Ba2LaNbO6 (C2/m), Zn substitutional on Nb, 1-in-4 replacement by r2SCAN+rVV10 (remark: doubtful) -> total spin moment ms of the cell 0.331 Bohr magnetons, largest on-site spin moment 0.052 Bohr magnetons
Se10Sn2Ti2Zr, neutral Sn vacancy defect in a sheet, supercell size: 30 atoms by DFT-r2SCAN (remark: doubtful) -> vacuum work function 5.89 eV
LaPd4Sn6 (I-42m), (001) surface, 15.0 Å film by DFT-r2SCAN -> mean nearest-neighbour distance 2.693 Å, height difference between the highest and lowest nuclei in the film 14.16 Å, shortest interatomic distance d_min 2.549 Å
PbSe2 (I4/mcm), (100) surface, 6.4 Å film by DFT-r2SCAN -> electron affinity χ 4.91 eV